Calculated properties

compound, symmetry, method, result
Ca₂GaGe, P2₁/m, r2SCAN meta-GGA, Ca 3d PDOS at EF (states/eV/Ca atom) 0.31; Ga 4s PDOS at EF (states/eV/Ga atom) 0.013; Ga 4p PDOS at EF (states/eV/Ga atom) 0.52; Ge 4s PDOS at EF (states/eV/Ge atom) 0.006; Ge 4p PDOS at EF (states/eV/Ge atom) 0.25
EuHg, Pm3̄m, r2SCAN meta-GGA, Eu 5d PDOS at EF (states/eV/Eu atom) 0.58; Eu 4f PDOS at EF (states/eV/Eu atom) 0.42; Hg 5d PDOS at EF (states/eV/Hg atom) 0.015
CaRhB₄, Cmmm, r2SCAN meta-GGA, Ca 3d PDOS at EF (states/eV/Ca atom) 0.067; Rh 4d PDOS at EF (states/eV/Rh atom) 0.27; B 2p PDOS at EF (states/eV/B atom) 0.094
RhIn₅, I4/mcm, r2SCAN meta-GGA, Rh 4d PDOS at EF (states/eV/Rh atom) 0.35; In 5s PDOS at EF (states/eV/In atom) 0.097; In 5p PDOS at EF (states/eV/In atom) 0.29
Au2Sb3, R-3m, r²SCAN+rVV10, Au 5d PDOS at EF (states/eV/Au atom) 0.12; Sb 5s PDOS at EF (states/eV/Sb atom) 0.052; Sb 5p PDOS at EF (states/eV/Sb atom) 0.61
Pd3PtCu, P21/m, r2SCAN meta-GGA, Pd 4d PDOS at EF (states/eV/Pd atom) 1.04; Pt 5d PDOS at EF (states/eV/Pt atom) 1.42; Cu 3d PDOS at EF (states/eV/Cu atom) 0.36
Y₂CO, C2/c, r2SCAN meta-GGA, Y 4d PDOS at EF (states/eV/Y atom) 0.033; C 2p PDOS at EF (states/eV/C atom) 0.097; O 2p PDOS at EF (states/eV/O atom) 0.006
Ba2Mg3ZnSn4, P-4m2, r2SCAN meta-GGA, Ba 5d PDOS at EF (states/eV/Ba atom) 0.14; Zn 3d PDOS at EF (states/eV/Zn atom) 0.007; Sn 5s PDOS at EF (states/eV/Sn atom) 0.034; Sn 5p PDOS at EF (states/eV/Sn atom) 0.36